First-principles data

Task: estimate the PBEsol result for perovskite-phase BaTiO3 with Sc occupying 1 of the Ti sites and F occupying 1 of the O sites in 8 formula units (minimum-energy arrangement among those tried, cell and ions relaxed to zero stress, Cm, pseudocubic directions a ≤ b ≤ c, single-domain state, fixed cell, 0 K) (remark: the same calculation in r2SCAN+rVV10 missed its lab check; the cell is polar, so this may be a frozen ferroelectric's response).
Answer: lowest principal static permittivity 28.0, middle principal static permittivity 53.7 and highest principal static permittivity 65.7

Q: What does PBEsol give for carbon-alloyed rutile TiO2 containing 1 C in place of Ti per 16 formula units (stress-free, space group Cm, the ideal rutile cell's axes a ≤ b, single domain at 0 K and fixed strain) (remark: the same calculation in r2SCAN+rVV10 missed its lab check; a very soft mode makes the permittivity uncertain along one axis; functionals disagree over twofold along one direction; the cell is polar, so this may be a frozen ferroelectric's response; undoped rutile TiO2 comes out much too soft)?
A: The lowest principal static permittivity is 167, the middle principal static permittivity is 221 and the highest principal static permittivity is 760.

Task: estimate the r²SCAN+rVV10 with PBEsol's Born charges and ε∞ result for perovskite BaTiO3 with 1 Sr for Ba and 1 Zr for Ti in 8 formula units (one quasi-random cell, stress-free, space group R3m, pseudocubic axes a ≤ b ≤ c, single domain at 0 K and fixed strain) (remark: this method missed its lab check; the cell is polar, so this may be a frozen ferroelectric's response).
Answer: lowest principal static permittivity 31.2, middle principal static permittivity 49.5 and highest principal static permittivity 49.5

Task: estimate the PBEsol result for a (110) MgO/ZnO superlattice in the rock-salt structure (3 and 1 cation planes in turn, stress-free, space group Pmmm, pseudocubic axes a ≤ b, single domain at 0 K and fixed strain) (remark: not checked against measurements; r2SCAN+rVV10 misses the rise in permittivity seen in real (Be,Mg)O films).
Answer: lowest principal static permittivity 12.3, middle principal static permittivity 12.7 and highest principal static permittivity 13.7

Task: estimate the PBEsol result for Ba4Zr3O10 (Ruddlesden-Popper) ((001) film at +2% biaxial strain, space group Cmce, the ideal Ruddlesden-Popper cell's axes a ≤ b, single domain at 0 K and fixed strain) (remark: not checked against measurements; its symmetry isn't settled).
Answer: lowest principal static permittivity 26.1, middle principal static permittivity 81.8 and highest principal static permittivity 212

Q: What does PBEsol give for perovskite-phase BaTiO3 with 1 magnesium substituted for titanium and 1 oxygen vacancy for every 8 formula units (minimum-energy arrangement among those tried, cell and ions relaxed to zero stress, Cm, pseudocubic directions a ≤ b ≤ c, single-domain state, fixed cell, 0 K) (remark: the same calculation in r2SCAN+rVV10 missed its lab check; the cell is polar, so this may be a frozen ferroelectric's response)?
A: The lowest principal static permittivity is 34.2, the middle principal static permittivity is 88.5 and the highest principal static permittivity is 111.

Task: estimate the PBEsol result for TiO2 (anatase, 24 f.u.) with 2 of the Ti sites occupied by Y and 1 of the O sites vacant (lowest-energy configuration found, zero stress, SG Pm, ideal anatase axes a ≤ b, single-domain, 0 K, strain held fixed) (remark: the same calculation in r2SCAN+rVV10 missed its lab check; functionals disagree over twofold along one direction; the cell is polar, so this may be a frozen ferroelectric's response).
Answer: lowest principal static permittivity 26.2, middle principal static permittivity 58.7 and highest principal static permittivity 59.7

Q: What does LDA give for Ruddlesden-Popper Sr4Ti3O10 with 2 La for Sr and 2 Sc for Ti in 2 formula units (lowest arrangement found, stress-free, space group P1, the ideal Ruddlesden-Popper cell's axes a ≤ b, single domain at 0 K and fixed strain) (remark: the same calculation in r2SCAN+rVV10 missed its lab check; the Ruddlesden-Popper cell can't hold tilts that may lower it)?
A: The lowest principal static permittivity is 24.6, the middle principal static permittivity is 66.9 and the highest principal static permittivity is 84.9.

Q: What does PBEsol give for SrZrO3 perovskite containing 1 strontium vacancy and 1 oxygen vacancy per 8 formula units (stress-free Pm cell, most stable ordering found, pseudocubic frame with a ≤ b ≤ c, single-domain state at 0 K, strain held fixed) (remark: the same calculation in r2SCAN+rVV10 missed its lab check; the cell is polar, so this may be a frozen ferroelectric's response)?
A: The lowest principal static permittivity is 26.6, the middle principal static permittivity is 33.4 and the highest principal static permittivity is 33.6.

Task: estimate the PBEsol result for perovskite-phase BaTiO3 with 2 indium substituted for titanium and 1 oxygen vacancy for every 8 formula units (0 K clamped monodomain response, lowest-energy atomic arrangement found, zero-stress geometry in P1, axes a_pc ≤ b_pc ≤ c_pc) (remark: the same calculation in r2SCAN+rVV10 missed its lab check; the cell is polar, so this may be a frozen ferroelectric's response).
Answer: lowest principal static permittivity 27.4, middle principal static permittivity 33.9 and highest principal static permittivity 34.7

Q: What does PBEsol give for Sr-site-substituted SrHfO3 in the perovskite structure (1 Zn per 8 f.u.) (unstressed, Pm symmetry, axes ordered a ≤ b ≤ c (pseudocubic), single domain, 0 K, fixed strain) (remark: the same calculation in r2SCAN+rVV10 missed its lab check)?
A: The lowest principal static permittivity is 24.2, the middle principal static permittivity is 26.9 and the highest principal static permittivity is 29.4.

Task: estimate the LDA result for V-substituted TiO2 (rutile phase, 4 V replacing Ti, 1 Ti vacancy, 16 f.u. cell) (lowest-energy arrangement identified, unstressed, C2, a ≤ b in the ideal rutile setting, single-domain constant-strain response at 0 K) (remark: the same calculation in r2SCAN+rVV10 missed its lab check; a very soft mode makes the permittivity uncertain along one axis; functionals disagree on how polar it is; the cell is polar, so this may be a frozen ferroelectric's response; undoped rutile TiO2 comes out much too soft).
Answer: lowest principal static permittivity 136, middle principal static permittivity 181 and highest principal static permittivity 560

Task: estimate the LDA result for perovskite-phase SrZrO3 with Ta occupying 1 of the Zr sites and N occupying 1 of the O sites in 8 formula units (0 K clamped monodomain response, lowest-energy atomic arrangement found, zero-stress geometry in P1, axes a_pc ≤ b_pc ≤ c_pc) (remark: the same calculation in r2SCAN+rVV10 missed its lab check; the cell is polar, so this may be a frozen ferroelectric's response).
Answer: lowest principal static permittivity 33.0, middle principal static permittivity 35.7 and highest principal static permittivity 40.0

Task: estimate the r²SCAN+rVV10 with PBEsol's Born charges and ε∞ result for a perovskite SrZrO3 supercell of 8 formula units with 1 Zr replaced by Mg and another 1 by W (lowest-energy arrangement among those sampled, no residual stress, space group P-1, pseudocubic axes a ≤ b ≤ c, single domain, 0 K, constant-strain conditions) (remark: this method missed its lab check).
Answer: lowest principal static permittivity 33.3, middle principal static permittivity 41.2 and highest principal static permittivity 54.2